r2SCAN-D4//ωB97X-D3(BJ) gives gaseous FeS2 (name: iron disulfide) (remark: not checked against measurements; a ground state's spin is unsure; this method's vertical and adiabatic electronic energies are in an impossible order, so at least one is poor) an adiabatic electron affinity of 3.70 eV.
ωB97M-V//ωB97X-D3(BJ) predicts that gaseous AsMe(OtBu) (name: (tert-butoxo)(methyl)arsenic) (remark: not checked against measurements) has an adiabatic electron affinity of 0.75 eV.